Computed values

Q: What does r2SCAN meta-GGA give for VWCr$_2$ in Fm$\bar{3}$m?
A: The computed E$_g$ (with SOC) is 0.00 eV.